{"formula": "intermetallic CrRu2In", "sg": "#166", "xc": "DFT-PBEsol", "remark": "not the ground state", "K_0 [GPa]": 225}
{"formula": "CdZn3Se2Te2", "sg": "#160", "xc": "HSEsol", "calculated minimum vertical band gap [eV]": 0.849, "hole effective mass (harmonic mean over directions) [m_e]": 0.295}
{"formula": "Pb4CdSTe4", "sg": "#166", "case": "-1.6% biaxial strain in the (0001) plane", "xc": "DFT-HSE06", "remark": "without LO-TO splitting", "highest Γ-point phonon frequency [cm^-1]": 196}
{"formula": "NaLiRaSnSe4", "sg": "#82", "case": "+3.6% uniaxial strain along [001]", "xc": "AM05+SOC", "calculated electronic band gap [eV]": 1.93}